r²SCAN run on Fe4CoGa2 (#166) finished: average net Bader charge per Fe atom = 0.06 e, average net Bader charge per Co atom = -0.28 e, average net Bader charge per Ga atom = 0.03 e
r²SCAN run on Y6FeAl2 (#189) finished: average net Bader charge per Y atom = 1.21 e, average net Bader charge per Fe atom = -2.84 e, average net Bader charge per Al atom = -2.22 e
r²SCAN run on NbPd4Pt2 (#1) finished: average net Bader charge per Nb atom = 1.62 e, average net Bader charge per Pd atom = -0.19 e, average net Bader charge per Pt atom = -0.42 e
r2SCAN+rVV10 run on C4H5AgN4O3 (P21) finished: average net Bader charge per Ag atom = 0.64 e, average net Bader charge per C atom = 0.69 e, average net Bader charge per O atom = -0.58 e, average net Bader charge per N atom = -0.76 e, average net Bader charge per H atom = 0.28 e
r2SCAN+rVV10 run on Cs3LiNp3Se8 (R-3m) finished: average net Bader charge per Cs atom = 0.80 e, average net Bader charge per Li atom = 0.91 e, average net Bader charge per Np atom = 1.91 e, average net Bader charge per Se atom = -1.13 e
r²SCAN run on V2Co9Ni (#123) finished: average net Bader charge per V atom = 1.08 e, average net Bader charge per Co atom = -0.22 e, average net Bader charge per Ni atom = -0.18 e
r2SCAN+rVV10 run on C9H11ClCuN6 (Pmn21) finished: average net Bader charge per Cu atom = 1.13 e, average net Bader charge per C atom = 0.61 e, average net Bader charge per N atom = -1.32 e, average net Bader charge per H atom = 0.18 e, average net Bader charge per Cl atom = -0.76 e
r²SCAN run on CuGa5S8 (C2) finished: average net Bader charge per Cu atom = 0.54 e, average net Bader charge per Ga atom = 1.30 e, average net Bader charge per S atom = -0.88 e
r²SCAN run on Cu2ZnSiSe2S2 (#42) finished: average net Bader charge per Cu atom = 0.48 e, average net Bader charge per Zn atom = 0.90 e, average net Bader charge per Si atom = 2.37 e, average net Bader charge per Se atom = -0.97 e, average net Bader charge per S atom = -1.15 e
r²SCAN run on Mg5AgAu4 (P4/mmm) finished: average net Bader charge per Mg atom = 1.61 e, average net Bader charge per Ag atom = -1.35 e, average net Bader charge per Au atom = -1.67 e
r²SCAN run on Ce2P3N7 (#15) finished: average net Bader charge per Ce atom = 2.05 e, average net Bader charge per P atom = 3.57 e, average net Bader charge per N atom = -2.12 e
r²SCAN run on Mg4CrRh5 (#123) finished: average net Bader charge per Mg atom = 1.58 e, average net Bader charge per Cr atom = 0.95 e, average net Bader charge per Rh atom = -1.46 e
r²SCAN run on HfZrAu2Ge4 (P4mm) finished: average net Bader charge per Hf atom = 1.59 e, average net Bader charge per Zr atom = 1.54 e, average net Bader charge per Au atom = -0.52 e, average net Bader charge per Ge atom = -0.52 e
r2SCAN+rVV10 run on C18H22CoN4O16 (#2) finished: average net Bader charge per N atom = 0.39 e, average net Bader charge per H atom = 0.18 e, average net Bader charge per Co atom = 1.46 e, average net Bader charge per C atom = 0.37 e, average net Bader charge per O atom = -0.86 e
r²SCAN run on Sr2NiAgAs2 (P-6m2) finished: average net Bader charge per Sr atom = 1.43 e, average net Bader charge per Ni atom = -0.29 e, average net Bader charge per Ag atom = -0.30 e, average net Bader charge per As atom = -1.13 e
r²SCAN run on YHfRh (#12) finished: average net Bader charge per Y atom = 1.47 e, average net Bader charge per Hf atom = 0.72 e, average net Bader charge per Rh atom = -2.19 e
r²SCAN run on Sc2CrHfS6 (#146) finished: average net Bader charge per Sc atom = 1.88 e, average net Bader charge per Cr atom = 1.30 e, average net Bader charge per Hf atom = 2.24 e, average net Bader charge per S atom = -1.22 e
r2SCAN+rVV10 run on Fr2PtSb (Amm2) finished: average net Bader charge per Fr atom = 0.70 e, average net Bader charge per Pt atom = -0.92 e, average net Bader charge per Sb atom = -0.47 e
r²SCAN run on Rh4Al (I4/m) finished: average net Bader charge per Rh atom = -0.50 e, average net Bader charge per Al atom = 1.99 e
r²SCAN run on paracostibite CoSbS finished: average net Bader charge per Co atom = 0.24 e, average net Bader charge per Sb atom = 0.48 e, average net Bader charge per S atom = -0.73 e
r²SCAN run on Pt3Ga2Sb (Cmcm) finished: average net Bader charge per Pt atom = -0.79 e, average net Bader charge per Ga atom = 0.80 e, average net Bader charge per Sb atom = 0.78 e
r2SCAN+U run on TiTa2O6 (#12) finished: average net Bader charge per Ti atom = 1.93 e, average net Bader charge per Ta atom = 2.93 e, average net Bader charge per O atom = -1.30 e
r²SCAN run on CaCu2Si8O20 (#114) finished: average net Bader charge per Ca atom = 1.67 e, average net Bader charge per Cu atom = 1.40 e, average net Bader charge per Si atom = 3.35 e, average net Bader charge per O atom = -1.56 e
r²SCAN run on KCu3Se2 (#12) finished: average net Bader charge per K atom = 0.80 e, average net Bader charge per Cu atom = 0.30 e, average net Bader charge per Se atom = -0.85 e
r2SCAN+rVV10 run on In2Se3 (#167) finished: average net Bader charge per In atom = 1.25 e, average net Bader charge per Se atom = -0.83 e
r²SCAN run on CoRhSi (#129) finished: average net Bader charge per Co atom = -0.01 e, average net Bader charge per Rh atom = -0.56 e, average net Bader charge per Si atom = 0.56 e
r²SCAN run on LaSc2Mg (P4mm) finished: average net Bader charge per La atom = 0.13 e, average net Bader charge per Mg atom = -0.50 e
r²SCAN run on Y2Cu2Sn (#65) finished: average net Bader charge per Y atom = 1.61 e, average net Bader charge per Cu atom = -0.98 e, average net Bader charge per Sn atom = -1.27 e
r²SCAN run on Y3IrGa3Ge2 (#189) finished: average net Bader charge per Y atom = 1.62 e, average net Bader charge per Ir atom = -1.75 e, average net Bader charge per Ga atom = 0.02 e, average net Bader charge per Ge atom = -1.59 e
r²SCAN run on Ca4Au5Si2 (#10) finished: average net Bader charge per Ca atom = 1.43 e, average net Bader charge per Au atom = -0.99 e, average net Bader charge per Si atom = -0.38 e
r²SCAN run on TiNbIrPt (Pmmm) finished: average net Bader charge per Ti atom = 1.41 e, average net Bader charge per Nb atom = 1.17 e, average net Bader charge per Ir atom = -1.24 e, average net Bader charge per Pt atom = -1.34 e
r²SCAN run on Hf3Al (#194) finished: average net Bader charge per Hf atom = 0.28 e, average net Bader charge per Al atom = -0.83 e